DFT results

Formula & Symmetry & System & lab value & Method & Calculated band gap [eV] \\
\hline
InAlN$_{2}$ & #166 & +3.6% biaxial strain in the (0001) plane & Al0.5In0.5N (alloy, wurtzite, P63mc): optical gap 2.56 eV (film, sputtered on sapphire, degenerate n-type 10^20-10^21 cm-3, Burstein-Moss shifted) & MN15-L & 1.8 \\